According to r2SCAN, Co-for-Ni substitution at the (110) twin boundary of MnP-structure NiSi (1.47 solute atoms per nm²) (remark: the solute's site lies off the boundary plane) has a closest Co-Si approach of 2.25 Å, a closest Co-Ni approach of 2.62 Å, a net atomic charge of the Co solute from Bader analysis of -0.67 e and an expansion normal to the boundary relative to the clean boundary of -0.02 Å.